## LuCrB4 [Cmmm]
revTPSS results
remark: doubtful: it includes the strain energy of another functional's geometry
formation energy per atom: -0.77 eV per atom

## ZnLuAlTe4 [I-4]
DFT (r2SCAN) results
formation energy per atom: -0.78 eV per atom

## ordered Ba0.25Ca0.75O [Cmmm]
vdW-DF2 results
formation energy per atom: -3.26 eV per atom

## ReNb2S3Se3 [Cm]
rev-vdW-DF2 results
remark: doubtful: it includes the strain energy of another functional's geometry
formation energy per atom: -0.91 eV per atom

## VTaTi2Ge2 [Immm]
MACE-MPA-0 (machine-learned potential) results
formation energy per atom: -0.52 eV per atom

## IrAl2BiO8 [Cmmm]
DFT (PBEsol) results
remark: doubtful
formation energy per atom: -1.77 eV per atom

## TaCu2ScO6 [R3]
DFT (r2SCAN) results
remark: doubtful
formation energy per atom: -2.24 eV per atom

## Al5NbTi6 [Cmmm]
SevenNet-l3i5 (machine-learned potential) results
remark: doubtful: it relaxed to a cell whose proportions differ from the given one's by over 8%
formation energy per atom: -0.34 eV per atom

## HfTi3Si2 [Fmm2]
r2SCAN-L results
remark: doubtful: it includes the strain energy of another functional's geometry
formation energy per atom: -0.64 eV per atom

## In5N2P3 [Imm2]
PET-OMat-S (machine-learned potential) results
formation energy per atom: -0.03 eV per atom

## ordered RbKAgAs0.5P0.5 [P1], P1 atomic arrangement with 50% mixed pairs
AM05 results
remark: doubtful: it includes the strain energy of another functional's geometry
formation energy per atom: -0.31 eV per atom

## Ti2Co3Si [P-3m1]
DFT (r2SCAN) results
formation energy per atom: -0.58 eV per atom